DFT results

CaLaAgSe3 [P21/m, no. 11], Va(Ag)×, 24-atom cell, chemical potentials of the pure elements | MACE-MPA-0 (machine-learned potential) | formation energy E_f: 0.08 eV
Ni2Co3Cu3Al8 [Amm2, no. 38] | EAM (force field) | atomic volume: 13.4 Å³/atom
Cd3Zn2SSe4 [R3m, no. 160], (11-20) slab, t_film = 4.1 Å | r2SCAN | surface energy γ: 0.31 J m⁻²
LaAgAl4Ge2 [R-3m, no. 166], (10-10) slab, t_film = 4.9 Å | PBEsol | work function φ: 4.42 eV
Te2Se, Se(Te)× (3-fold site) in a sheet, calculated in a cell of 48 atoms | PBEsol (remark: doubtful) | electron affinity (EA): 4.95 eV
HgZnSe2 [Pna21, no. 33], (1 0 0) slab, t_film = 7.2 Å | BLYP+D3 | electron affinity (EA): 4.06 eV
Al2S2Se [I41md, no. 109], Se(S)×, 40-atom cell, chemical potentials of the pure elements | PBEsol | formation energy E_f: 0.48 eV
Cr2Se2ClI [Pmm2, no. 25], S(I), 1 out of 4 | TASK (remark: doubtful) | calculated ε(lowest unoccupied) − ε(highest occupied): 0.000 eV
CaZrP2, slab model of the (11-20) surface, about 9 Å thick, orientation given in the ordered crystal's axes, with magnesium in place of the outermost calcium | HSE06 | electron affinity (EA): 4.39 eV
Sc2CrC2 [C2/m, no. 12] | r2SCAN | atomic volume: 13.4 Å³/atom
rock salt MgSe | HSEsol | calculated widest gap in the density of states around EF: 2.606 eV | calculated ε(lowest unoccupied) − ε(highest occupied): 2.606 eV [observed: MgSe (zinc blende, F-43m): band gap 4.05 eV (300 K)]
CaAg3Ga2 [P6/mmm, no. 191] | r2SCAN | lattice parameter a: 5.653 angstrom | lattice parameter c: 4.298 angstrom
Zr4AuGe [P4/mcc, no. 124] | HSE06 (remark: doubtful: it includes the strain energy of another functional's geometry) | enthalpy of formation: -0.57 eV per atom
Ba2SrReO6 [I4/m, no. 87] | PBEsol | mean density of states in a window of roughly ±0.4 eV centred on EF: 0.478 states/eV per atom | degree of spin polarisation around EF: 19.06 % | largest local spin magnetic moment μ_spin: 0.216 μ_B
CsKSc2Te4 [C2/m, no. 12] | r2SCAN | average distance from Cs to its 6 nearest neighbors: 3.683 angstrom | average distance from K to its 6 nearest neighbors: 3.625 angstrom
Mg4Rh5Ge [P4/mmm, no. 123], (1 1 0) slab, t_film = 8.6 Å | r2SCAN | surface energy γ: 1.61 J m⁻²
In5Al3As4Sb4 [R3m, no. 160], Va(As)× (site 1 of 4), calculated in a cell of 48 atoms | r2SCAN | net μ_spin per cell: 0.935 μ_B | largest local spin magnetic moment μ_spin: 0.118 μ_B
Hf12Ga3SiC8 [P31m, no. 157], two solute atoms near each other | r2SCAN | mean density of states in a window of roughly ±0.4 eV centred on EF: 0.217 states/eV per atom | pair interaction energy E_int (negative values indicate attraction): -0.505 eV
WAlO4 [C2/m, no. 12], (1 1 0) slab, t_film = 14.5 Å | HSE06 | IP: 6.12 eV
Pt2PdNi6 [P42/mnm, no. 136] | PET-OMat-S (machine-learned potential) | shear modulus (VRH average): 80.30 GPa | VRH-averaged elastic modulus E: 213.0 GPa | C11: 332.9 GPa | C12: 108.1 GPa | C13: 168.7 GPa | C33: 280.8 GPa
CoCu2Al2 [I4mm, no. 107], (1 1 0) slab, t_film = 8.4 Å | vdW-DF2 | net magnetization: 0.10 μB per atom
Ti6CuGa2 [P-62m, no. 189], Hf(Ti) (12-fold site), 1 out of 18 | PBEsol | mean density of states in a window of roughly ±0.4 eV centred on EF: 1.139 states/eV per atom
Ru3Ir2NiAl2, slab model of the (110) surface, film thickness ~8 Å, plane indexed on the ordered lattice | TASK | mean density of states in a window of roughly ±0.2 eV centred on EF: 0.934 states/eV per atom
Ga2AlAsSe3 [Cm], (010) surface, 3.9 Å film | r²SCAN+D3(BJ)-ATM | IP: 6.24 eV